Compound	Case	Functional	Remark	Dopant scattering potential for electrons (rms matrix element times cell volume, between states 0.83 Å⁻¹ apart and 0.75 eV from the band edge) [eV Å³]
Bi-doped InSb (F-43m, 2.3×10²⁰ cm⁻³, 1.56% of Sb sites substituted)	periodic doping, neutral charge state, lattice vectors held at pristine r2SCAN+rVV10 values, SOC off	r2SCAN	not checked against measurements	18